- Mo2N [P63/mmc]: DFT (PBE) density of electronic states g(E) within roughly 0.4 eV on either side of the Fermi level 0.715 states/eV per atom
- MnSe2 [Pa-3]: DFT-LDA density of electronic states g(E) within roughly 0.4 eV on either side of the Fermi level 0.830 states/eV per atom, electron spin polarization in an energy window around E_F -79.79 %, largest atomic spin magnetic moment 1.358 μ_B [lab value: MnSe2 (cubic, Pa-3): ordered moment = 5 μB (for Mn, 4.2 K)]
- (11-20)-oriented wurtzite CdTe surface, 9.2 Å thick: PBE+D3(BJ) (remark: doubtful: it includes the strain energy of another functional's geometry) E_surf 0.3 J m-2
- Ga2AlAs3 [P3m1], (11-20) surface, 6.0 Å film: DFT (PBEsol) electron affinity 5.0 eV
- ReSSe [P-3m1], atomically thin sheet, layer number N = 1: PET-OMAD-S (machine-learned potential) (remark: doubtful: it includes the strain energy of another functional's geometry) E_f -0.2 eV per atom
- As2HfMo [Imm2], neutral Mo(As) defect (next to 2 Hf and 4 Mo), calculated in a cell of 36 atoms: DFT (PBEsol) mean radial shift ⟨Δr⟩ of the defect's first neighbours (negative if inward) 0.027 Å, largest displacement magnitude among host-lattice atoms 0.211 Å
- (1 0 0)-oriented Cd2MgS3 surface [Pmn21], 6.1 Å thick: DFT (PBEsol) E_surf 0.5 J m-2
- (0 0 1)-oriented AgTi2 surface [I4/mmm], 12.1 Å thick: DFT (PBEsol) (remark: doubtful: it includes the strain energy of another functional's geometry) E_surf 3.0 J m-2
- Al2SeTe, Pb(Al) defect (next to 1 Al and 3 Te) in a sheet, site fraction 1/18: HSEsol theoretical largest E_g near the Fermi energy 1.207 eV, theoretical occupied-unoccupied gap 0.467 eV, largest atomic spin magnetic moment 0.118 μ_B
- GeSi3C4 [P3m1], As substituting for C (site 1 of 4), 1 in 16: DFT (PBEsol) theoretical largest E_g near the Fermi energy 0.582 eV, theoretical occupied-unoccupied gap 0.000 eV
- Al3NiRu2 [P-3m1]: MACE-MPA-0 (machine-learned potential) average volume per atom 13 Å^3/atom
- CeSn3, slab model of the (111) surface, ~8 Å thick, outermost Ce replaced by La: DFT (PBE) (remark: doubtful) density of electronic states g(E) within roughly 0.2 eV on either side of the Fermi level 0.842 states/eV per atom
- Al2GaSb3 [P3m1], neutral V(Ga) defect, 24-atom cell, μ_i = μ_i(pure element): DFT (PBE) (remark: doubtful: it includes the strain energy of another functional's geometry) formation energy E_f 1.8 eV
- MoSe4W [P-3m1], Nb(W) defect, with 16.7% niobium: PBE+D3(BJ) (remark: doubtful) total magnetic moment per cell 0.485 μ_B, largest atomic spin magnetic moment 0.083 μ_B
- (1 0 0)-oriented ferroelectric orthorhombic HfO2 surface, 10.5 Å thick: r2SCAN meta-GGA (remark: doubtful: the cells may differ in a second way, such as a distortion that only some of them made, so their differences needn't come from the stated change) theoretical band gap 4.5 eV [lab value: HfO2 (phase not stated): band gap = 5.6 eV (approximate, gate dielectric)]
- TiPtSe2Te2 [Pm], S substituting for Se (next to 1 Pt and 2 Ti), 1 in 8: rev-vdW-DF2 density of electronic states g(E) within roughly 0.4 eV on either side of the Fermi level 0.339 states/eV per atom
- FeGeTe4Tl2 [I-42m]: SevenNet-l3i5 (machine-learned potential) E_f -0.2 eV per atom
- BiSbSeS2, sheet: DFT (PBE) average nearest-neighbor distance ⟨d_NN⟩ 2.774 Å, thickness d from the bottommost to the topmost atom 6.918 Å, a-axis lattice constant 4.024 Å, lattice constant b 6.987 Å, average distance from S to its 3 nearest neighbors 2.833 Å, average distance from Se to its 3 nearest neighbors 2.838 Å
- CSi [Pm]: r2SCAN meta-GGA (remark: doubtful: it includes the strain energy of another functional's geometry) E_f 0.4 eV per atom [lab value: CSi (phase not stated): formation enthalpy = -65.3 kJ/mol (298 K, marked uncertain)]
- HfSSe3Sn [P3m1], Br(Se) defect (site 2 of 3), with 16.7% bromine: PBE+D3(BJ) a-axis lattice constant 3.730 Å, unit-cell parameter c 12.15 Å, avg. dopant–NN distance (3 neighbors) 2.787 Å, relative variation of the volume per atom 0.069 %
- Al2CaPbSi [P3m1]: DFT (PBE) theoretical band gap 0.0 eV
- AgAu2Cu2PdSn2 [Pm]: PET-OMAD-S (machine-learned potential) average volume per atom 16 Å^3/atom
- NbSeSBr2 [Cm]: rev-vdW-DF2 (remark: doubtful: it includes the strain energy of another functional's geometry) alloy formation enthalpy from the C2/m parent compounds NbSe2Br2 and NbS2Br2 5.805 meV atom⁻¹
- 3R-MoS2, atomically thin sheet, 4 ML: PBE+D3(BJ) cleaving energy 0.6 J m-2